crystal	space group	case	functional	remark	result
V3Zn6Al2Ga	C2/m	-2.25% biaxial strain in the (001) plane	PBEsol	-	lowest zone-center optical phonon frequency (negative if imaginary) 122.2 cm⁻¹
TiV2C2	Immm	-	PET-OMAD-S (machine-learned potential)	-	lowest zone-center optical phonon frequency (negative if imaginary) 215.2 cm⁻¹
Cs3VO2S2	Imm2	-	r2SCAN	doubtful: it relaxed to a cell whose proportions differ from the given one's by over 8%	lowest zone-center optical phonon frequency (negative if imaginary) -64.16 cm⁻¹; average ε∞ 3.136; long-wavelength refractive index n∞ averaged over polarisation directions 1.771
LaCuO3	Ama2	-	r2SCAN	-	lowest zone-center optical phonon frequency (negative if imaginary) 109.8 cm⁻¹
Cr2In	I4/mmm	-	PET-OMat-S (machine-learned potential)	-	lowest zone-center optical phonon frequency (negative if imaginary) 145.0 cm⁻¹
Mg2Cd2Hg2TeS5	C2	ε_[010] = +1.5%, uniaxial	HSE06	-	lowest zone-center optical phonon frequency (negative if imaginary) 23.94 cm⁻¹
ordered Ga0.2In0.8As0.6Sb0.4	R3m	-	PBEsol	-	lowest zone-center optical phonon frequency (negative if imaginary) 26.57 cm⁻¹
Au3AsTe4	I-42m	+2.25% isotropic strain within the (001) plane	PET-OMAD-S (machine-learned potential)	-	lowest zone-center optical phonon frequency (negative if imaginary) 15.19 cm⁻¹
Ta4Au	Fmmm	-2% isotropic strain within the (010) plane	EAM (force field)	doubtful: it relaxed to a cell whose proportions differ from the given one's by over 8%	lowest zone-center optical phonon frequency (negative if imaginary) 25.21 cm⁻¹
CdPbAsSb	Cc	-	SevenNet-0 (machine-learned potential)	-	lowest zone-center optical phonon frequency (negative if imaginary) 32.25 cm⁻¹
rhombohedral Al4C3	R-3m	-1% uniaxial strain along [1-100]	r2SCAN	-	lowest zone-center optical phonon frequency (negative if imaginary) 178.5 cm⁻¹; direction-averaged lattice contribution to the thermal conductivity at 300 K 29.98 W/m-K; lattice thermal conductivity perpendicular to the c axis at 300 K 30.94 W/m-K; c-axis component of the lattice thermal conductivity tensor at 300 K 28.05 W/m-K; average lattice thermal conductivity of the isotopically pure crystal at 300 K 30.03 W/m-K
NbNiCuAl	P63mc	-	PBEsol	-	lowest zone-center optical phonon frequency (negative if imaginary) 124.8 cm⁻¹; ρph(300 K) in the ab plane 68.10 μΩ·cm; c-axis resistivity due to electron-phonon scattering at 300 K 70.40 μΩ·cm; electron-phonon interaction constant lambda 0.393; mean free path of electrons at 300 K 2.983 nm